Calculated properties

PBEsol gives Fe3Pd (space group C2/m) a mean distance d_avg of the 12 nearest atoms from the Fe site of 2.591 Å.